{"compound": "F on O's site in amorphous In-Ga-Zn oxide (In:Ga:Zn = 2:1:2)", "system": "at an O site originally bonded to Ga at 1.94 Å, Zn at 1.98 Å, Zn at 1.99 Å, In at 2.22 Å", "method": "DD-PBE0", "remark": "a learned potential made the glass; not checked against measurements; one site in one model", "reaction energy of filling the O vacancy (negative if favourable) (from ½F2, charge 0 when empty and +1 when filled, Fermi level at the conduction band minimum) [eV]": -4.60, "reaction energy of filling the O vacancy (negative if favourable) (from ½F2, charge +2 when empty and +1 when filled, Fermi level at the conduction band minimum) [eV]": -5.45}
{"compound": "O-site F dopant in low-density a-InGaZnO4 (5.24 g/cc)", "system": "O site, first coordination shell in the undefected structure: 2 Ga (1.81, 1.86 Å) + 1 Zn (2.00 Å)", "method": "r²SCAN", "remark": "a learned potential made the glass; not checked against measurements; one site in one model", "reaction energy of filling the O vacancy (negative if favourable) (from ½F2, charge 0 when empty and +1 when filled, Fermi level at the conduction band minimum) [eV]": -4.70, "reaction energy of filling the O vacancy (negative if favourable) (from ½F2, charge +2 when empty and +1 when filled, Fermi level at the conduction band minimum) [eV]": -5.49}